First-principles data

Formula	Method	Remark	Result
RbCaF3(110) on top of AgAlTe2(110)	r2SCAN+rVV10	-	work of interfacial separation 0.816 J m-2; d_min (film–substrate) 1.76 Å; interface dipole Δ -0.984 eV
Fm-3m RbI(110) on R-3c RhF3(01-12)	r2SCAN+rVV10	-	work of interfacial separation 0.880 J m-2; d_min (film–substrate) 2.64 Å; interface dipole Δ -2.62 eV
Zr(0001) on top of TmIn3(111)	r2SCAN+rVV10	-	work of interfacial separation 2.90 J m-2; d_min (film–substrate) 3.10 Å; ΔΦ (Zr relative to TmIn3) 0.261 eV
Au(110) on top of CsCl(110)	r2SCAN+rVV10	this method failed a lab check: work of separation	work of interfacial separation 0.611 J m-2
Zr(10-10) on top of AlN(10-10)	r2SCAN+rVV10	this method failed a lab check: work of separation	work of interfacial separation 3.75 J m-2
YB12(110) on top of AlP(110)	r2SCAN+rVV10	this method failed a lab check: work of separation	work of interfacial separation 2.18 J m-2
SrF2(110) on top of KZnF3(110)	r2SCAN+rVV10	-	work of interfacial separation 0.629 J m-2; d_min (film–substrate) 2.41 Å; interface dipole Δ -1.79 eV
Pnma YAlO3(001) on Fd-3m Lu2Sn2O7(110), fit 2	r2SCAN+rVV10	-	work of interfacial separation 1.28 J m-2; d_min (film–substrate) 2.01 Å; interface dipole Δ 0.295 eV
CuAlS2(103) on top of CuInS2(103)	r2SCAN+rVV10	-	work of interfacial separation 1.83 J m-2; d_min (film–substrate) 2.27 Å; interface dipole Δ -0.0542 eV
LiBr(100) on top of IrP3(110), fit 2	r2SCAN+rVV10	-	work of interfacial separation 0.534 J m-2; d_min (film–substrate) 2.53 Å; interface dipole Δ -0.956 eV
R-3m Ti5Al2C3(0001) on Pmc21 AlGaN2(010) [wurtzite (10-10)]	r2SCAN+rVV10	this method failed a lab check: work of separation	work of interfacial separation 4.03 J m-2
MgSe(100) on top of MgTe(10-10), fit 2	r2SCAN+rVV10	-	work of interfacial separation 0.485 J m-2; d_min (film–substrate) 2.67 Å; interface dipole Δ -0.947 eV